Calculated properties

bare W(110) surface, Co atom (in C6H5CoO; bonded to 6 C, and to 3 W of the surface) of the adsorbed product of the step CoCp(CO)2 → Co(C5H5)(CO)* + CO*, adsorption density 0.88 nm⁻² | r2SCAN on r2SCAN+rVV10 geometries (remark: the product may have lower forms) | net Bader charge of the cobalt atom in the ground state: 0.16 e | Co Bader charge (core-hole state, incl. hole charge): 0.12 e | Bader electrons gained by the adsorbate upon core-hole creation (overestimates the charge transfer): 0.96
MoN [Pnma, #62], interstitial Co diffusion, b < c < a | r2SCAN | q$_{Bader}$(Co) at the transition state: 0.04 e | magnetic moment of Co at the transition state: 0.0 μB | relaxation volume at the saddle point: 17.0 Å^3 | shortest Co–N separation in the transition-state geometry: 1.67 Å | shortest Co–Mo separation in the transition-state geometry: 2.11 Å
RuAl [Pm-3m], Co on Ru's site at the antiphase boundary on (112), with a shift of 1/2[11-1], after sliding sideways from the ideal structure | r2SCAN (remark: this method probably overstates the magnetism) | Bader charge of Co at the site nearest the fault plane: -0.51 e | shortest interatomic distance from Co at the site adjacent to the fault plane (closest site): 2.478 Å | net atomic charge of Co from Bader analysis, far from the fault: -1.20 e | shortest interatomic distance to Co at a site far from the fault: 2.558 Å | ΔV$_{rel}$ at a site remote from the fault plane: -3.0 Å^3
bare Co(0001) surface, surface Co atom (bonded to 9 Co, and to Cl of the adsorbate; 0.1 Å above the adsorbate-free surface's top heavy atom; one of 6 alike) beside intact adsorbed MoCl5, adsorption density 1.19 nm⁻² | r2SCAN on r2SCAN+rVV10 geometries (remark: at best metastable, as a reacted form is lower) | net Bader charge of the cobalt atom in the ground state: 0.10 e | Co Bader charge (core-hole state, incl. hole charge): -0.01 e | on-site spin magnetic moment μ$_{s}$ of Co (ground state, no core hole): 1.88 μB | on-site spin magnetic moment μ$_{s}$ of Co (XPS final state, with core hole): 0.52 μB | range (max − min) of Co 2p3/2 shifts over like atoms in the initial-state approximation: 0.07 eV
Cu [Fm-3m, #225], Co_Cu at the unstable stacking fault along the 1/2[1-10] slip path on (110) | r2SCAN | Bader charge of Co at the site nearest the fault plane: 0.19 e | shortest interatomic distance from Co at the site adjacent to the fault plane (closest site): 2.343 Å | net atomic charge of Co from Bader analysis, far from the fault: 0.19 e | shortest interatomic distance to Co at a site far from the fault: 2.53 Å | ΔV$_{rel}$ at a site remote from the fault plane: 0.5 Å^3
clean CoSi$_{2}$(111) with the surface stacking sequence Si/Co/Si, surface Co atom (bonded to H and 7 Si; 0.6 Å below the adsorbate-free surface's top heavy atom) beside reacted SiH2(NEt2)2 (split into C8H21N2Si (on Co and Si) and H (on Co)), adsorption density 0.91 nm⁻² | r2SCAN on r2SCAN+rVV10 geometries (remark: other products may be lower) | net Bader charge of the cobalt atom in the ground state: -0.94 e | Co Bader charge (core-hole state, incl. hole charge): -0.70 e
added Co atom in a-GeSe$_{2}$, charge: 0, configurational average over supercells | r2SCAN (remark: a learned potential made the glass; the guest binds to a flaw of the glass in some cells) | atoms-in-molecules charge of Co in the pre-migration state: 0.54 e | M$_{tot}$ at the migration IS: 1.7 μB | minimum Co–neighbour separation at the beginning of the migration path: 2.33 Å | distortion energy of the amorphous matrix in the initial state of migration: 1.43 eV
bare a-InGaZnO$_{4}$, Co atom (bonded to 5 C and Co; one of 2 alike) of intact adsorbed dicobalt hexacarbonyl tert-butylacetylene, adsorption density 0.86 nm⁻² | r2SCAN on r2SCAN+rVV10 geometries (remark: one small patch, and a learned potential made the glass) | net Bader charge of the cobalt atom in the ground state: 0.56 e | Co Bader charge (core-hole state, incl. hole charge): 0.40 e | Bader electrons gained by the adsorbate upon core-hole creation (overestimates the charge transfer): 0.10 | range (max − min) of Co 2p3/2 shifts over like atoms in the initial-state approximation: 0.14 eV
Si [Fd-3m, #227], interstitial cobalt at an intrinsic stacking fault on the (111) plane, net charge +1 e | r2SCAN | Q$_{Bader}$(Co), lowest-energy fault site: -0.16 e | d$_{min}$(Co–X) at the minimum-energy site in the fault, X = any neighbouring atom: 2.191 Å | net atomic charge of Co from Bader analysis, far from the fault: 0.27 e | shortest interatomic distance to Co at a site far from the fault: 2.414 Å
WC [P-6m2, #187], vacancy-mediated migration of Co, replacing carbon, with a carbon-site vacancy as its partner | r2SCAN | q$_{Bader}$(Co) at the transition state: -0.63 e | magnetic moment of Co at the transition state: 0.0 μB | relaxation volume at the saddle point: 8.9 Å^3 | shortest Co–W separation in the transition-state geometry: 2.24 Å | shortest Co–C separation in the transition-state geometry: 2.87 Å
Ir(111) slab with a p(2×2) array of O adatoms in threefold fcc positions (¼ monolayer), Co atom (in C10H10Co2O4; bonded to 3 C and Co, and to 4 Ir of the surface) of reacted dicobalt hexacarbonyl tert-butylacetylene (split into C10H10Co2O4 (on Ir), CO (on Ir and O) and CO2 (with O from the slab, with no bond to the surface)), adsorption density 0.98 nm⁻² | r2SCAN on r2SCAN+rVV10 geometries (remark: other products may be lower) | net Bader charge of the cobalt atom in the ground state: 0.52 e | Co Bader charge (core-hole state, incl. hole charge): 0.35 e | Bader electrons gained by the adsorbate upon core-hole creation (overestimates the charge transfer): 0.98
Nb [Im-3m], interstitial Co | r2SCAN | partial charge on cobalt from Bader analysis: -1.23 e | μ(Co): 0.0 μB | relaxation volume ΔV$_{rel}$: 16.7 Å^3 | minimum Co-Nb distance: 2.19 Å
extra Co atom in organosilicate glass (SiCOH) with one methyl group to each Si, in the -1 charge state, mean over the most stable site of each cell | r2SCAN (remark: the glass is a bond-switching model) | Bader partial charge of cobalt: 0.36 e | total magnetization: 2 μB
Co adatom on a free-standing GaS monolayer containing a single top-layer S vacancy, adatom arriving from the upper side, at its relaxed position | r2SCAN+rVV10 | Bader partial charge of cobalt: -0.08 e | Hirshfeld magnetic moment of Co: 1.40 μB | total magnetization: 1 μB | shortest Co-Ga distance: 2.34 Å
TiAl3 [I4/mmm], Co migration by the vacancy mechanism, on Al's site, paired with a vacancy of Al | r2SCAN | q$_{Bader}$(Co) at the transition state: -0.82 e | magnetic moment of Co at the transition state: 1.77 μB | relaxation volume at the saddle point: -6.1 Å^3 | shortest Co–Al separation in the transition-state geometry: 2.54 Å | shortest Co–Ti separation in the transition-state geometry: 2.59 Å
Ru [P6$_{3}$/mmc, #194], cobalt on a ruthenium site at a coherent twin boundary (CTB) on (10-12) | r2SCAN | net Bader charge on Co at the tighter of the fault-plane sites: 0.17 e | Co nearest-neighbour distance at the tighter fault-plane site: 2.493 Å | net atomic charge of Co from Bader analysis, far from the fault: 0.20 e | shortest interatomic distance to Co at a site far from the fault: 2.621 Å | ΔV$_{rel}$ at a site remote from the fault plane: -2.3 Å^3
one Co atom on free-standing pristine monolayer h-BN, where it lands | r2SCAN+rVV10 | Bader partial charge of cobalt: 0.12 e | Hirshfeld magnetic moment of Co: 2.78 μB | total magnetization: 3 μB | shortest Co-B distance: 2.34 Å | shortest Co-N distance: 2.35 Å
TiTaN$_{2}$ [I4$_{1}$/amd, #141], Co substituting for Ta, alloy with an ordered atomic arrangement | r2SCAN | partial charge on cobalt from Bader analysis: 0.90 e | μ(Co): 1.94 μB | relaxation volume ΔV$_{rel}$: -0.7 Å^3 | minimum Co-N distance: 2.17 Å
lone cobalt atom on a free-standing one-layer 1T-HfS$_{2}$ membrane with two S vacancies, one in each face and as near each other as possible, at the site where it adsorbs | r2SCAN+rVV10 | Bader partial charge of cobalt: -0.69 e | shortest Co-S distance: 2.22 Å | shortest Co-Hf distance: 2.46 Å
CdTe [F-43m], Co on Cd's site at the intrinsic stacking fault on (111), charge 0 | r2SCAN | Bader charge of Co at the site nearest the fault plane: 0.64 e | shortest interatomic distance from Co at the site adjacent to the fault plane (closest site): 2.637 Å | net atomic charge of Co from Bader analysis, far from the fault: 0.64 e | shortest interatomic distance to Co at a site far from the fault: 2.636 Å | ΔV$_{rel}$ at a site remote from the fault plane: -19.0 Å^3
one Co adatom on free-standing graphene with an isolated C vacancy at a biaxial tensile strain of 2%, at the site where it adsorbs | r2SCAN+rVV10 | Bader partial charge of cobalt: 0.66 e | Hirshfeld magnetic moment of Co: 0.41 μB | total magnetization: 1 μB | shortest Co-C distance: 1.76 Å
lone cobalt atom on a free-standing one-layer 1T-PtSe$_{2}$ membrane with two Se vacancies, one in each face and as near each other as possible, at the site where it adsorbs | r2SCAN+rVV10 | Bader partial charge of cobalt: 0.59 e | Hirshfeld magnetic moment of Co: 2.24 μB | total magnetization: 3 μB | shortest Co-Pt distance: 2.39 Å
an extra Co atom in hydrogenated amorphous silicon nitride (SiN:H) with 20% H, charge +2, mean over cells' lowest sites | r2SCAN (remark: the glass is a bond-switching model; the guest binds to a flaw of the glass in some cells) | Bader partial charge of cobalt: 1.08 e | total magnetization: 2.5 μB
interstitial Co atom in borosilicate glass with a B:Si ratio of 4:15, in the 0 charge state, mean over the most stable site of each cell | r2SCAN (remark: the glass is a bond-switching model) | Bader partial charge of cobalt: 0.72 e | total magnetization: 2 μB